Simulation summary

Formula & Space group & Theory & Total magnetic moment per atom [μ_B/atom] \\
\hline
Li3NbMo2Se4 & P-1 & r²SCANh & 0.00 \\
Mn2Co2Ni2SnGe & P-4m2 & r²SCAN & 1.49 \\
Hf$_5$Sb$_3$ & I4/mcm & DFT-LDA & 0.00 \\
La$_3$Al$_2$Se$_7$ & P3 & r²SCAN+rVV10 & 0.00 \\
KYPt$_4$ & R$\bar{3}$m & GGA-PBEsol & 0.00 \\
CuVMo$_3$S$_8$ & Pnnm & r²SCAN & 0.00 \\
Te & R-3m & r²SCAN+rVV10 & 0.00 \\
Sc$_2$InS & R$\bar{3}$m & r²SCAN & 0.00 \\
Ba$_4$Ti$_{11}$O$_{26}$ & P1 & r²SCAN+rVV10 & 0.00 \\
AgHg$_2$InS$_4$ & I$\bar{4}$2m & r²SCAN & 0.00 \\
phosphorus(III) chloride & Pnma & r²SCAN+rVV10 & 0.00 \\
Ca2AgSb & Fm-3m & r²SCAN+rVV10 & 0.00 \\